Calculated properties

crystal; space group; case; functional; remark; surface energy σ [J m⁻²]
FeCoSi (101); Pnma, #62; -; DFT-r2SCAN; -; 1.84
Ni₂GaGe₃ (111); C222₁, #20; no spin; DFT-r2SCAN; -; 1.05
ZrAl3-type MnPd₃ (001); -; -; DFT-r2SCAN; -; 1.72
Nb₃Ga (100); P4₂/n, #86; -; r²SCAN+rVV10; -; 2.50
Ge5Te4Se; I4/mmm; (114) surface; r²SCAN+rVV10; perhaps lowered by a distortion; 0.36
Mg₃WO₆ (113̄); P2₁/c, #14; -; DFT-r2SCAN; -; 1.18
PbBi3O7; C2221; (011) surface; DFT-r2SCAN; perhaps lowered by a distortion; 0.42
Fe₂Ga₃ (011̄1); P3̄m1, #164; -; DFT-r2SCAN; -; 1.38
WAlSi; P3212; (2-1-12) surface; DFT-r2SCAN; -; 2.43
Ba₂Ag₂Te₃ (100); C2/m, #12; -; DFT-r2SCAN; -; 0.31
Rh₂WO₆ (210); P4₂/mnm, #136; -; DFT-r2SCAN; -; 1.57
Ag2Al2SeS3; C2; (101) surface; DFT-r2SCAN; -; 0.57
SrRu₂O₆ (101̄1); P3̄1m, #162; -; DFT-r2SCAN; -; 0.87
Ge4Te3S; P2/c; (11-1) surface; r²SCAN+rVV10; -; 0.34
Lu2Co2P2N; C2/m; (111) surface; DFT-r2SCAN; -; 1.13
Cs₂CaF₄ (001); I4/mmm, #139; -; r²SCAN+rVV10; -; 0.24